Calculated properties

Q: What does r²SCAN give for Ac2Sn2O7 (space group Fd-3m)?
A: The mean electron mass is 0.31 electron masses.

Q: What does r²SCAN give for Sr(NO3)2 (space group Pa-3)?
A: The mean electron mass is 19.00 electron masses.

Q: What does r²SCAN+rVV10 give for rhombohedral cesium promethium yttrium sulfide Cs$_4$Pm$_3$YS$_8$ (space group R$\bar{3}$m, rhombohedral)?
A: The mean electron mass is 0.50 electron masses.

Task: estimate the r²SCAN result for monoclinic cesium potassium ruthenium oxide CsKRuO$_4$ (space group P2$_1$/m, monoclinic).
Answer: mean electron mass 48.00 electron masses

Q: What does r²SCAN+rVV10 give for monoclinic lithium silver iodide Li$_2$AgI$_3$ (space group Cc, monoclinic)?
A: The mean electron mass is 0.35 electron masses.

Q: What does r²SCAN+rVV10 give for GaAlP2S8 (space group P222)?
A: The mean electron mass is 2.60 electron masses.

Q: What does r²SCAN give for monoclinic Na<sub>3</sub>Eu(PO<sub>4</sub>)<sub>2</sub> (space group No. 12)?
A: The mean electron mass is 27.00 electron masses.

Q: What does r²SCAN+rVV10 give for rhombohedral calcium actinium uranium sulfide Ca$_2$AcUS$_6$ (space group R3, rhombohedral)?
A: The mean electron mass is 13.00 electron masses.

Q: What does r²SCAN give for Rb3HgZn2F9 (space group P-3m1)?
A: The mean electron mass is 0.52 electron masses.

Q: What does r²SCAN give for orthorhombic AgYSrSeS$_2$ (space group Cmcm, orthorhombic)?
A: The mean electron mass is 0.84 electron masses.

Task: estimate the r²SCAN+U result for rhombohedral cesium sodium titanium fluoride Cs$_2$NaTi$_3$F$_{12}$ (space group R$\bar{3}$m, rhombohedral).
Answer: mean electron mass 12.00 electron masses

Q: What does r²SCAN give for monoclinic strontium copper aluminum selenide SrCuAlSe$_3$ (space group P2$_1$/m, monoclinic)?
A: The mean electron mass is 0.65 electron masses.

Q: What does r²SCAN+rVV10 give for C21H14O2S (space group P21)?
A: The mean electron mass is 18.00 electron masses.

Q: What does r²SCAN give for tetragonal HfS (hafnium monosulfide) (space group I4$_1$md, tetragonal)?
A: The mean electron mass is 0.34 electron masses.

Q: What does r²SCAN+rVV10 give for orthorhombic AgLaBaSe$_2$S (space group Cmcm, orthorhombic)?
A: The mean electron mass is 0.70 electron masses.

Task: estimate the r²SCAN+rVV10 result for monoclinic AgCl$_2$ (silver dichloride) (space group C2/m, monoclinic).
Answer: mean electron mass 4.10 electron masses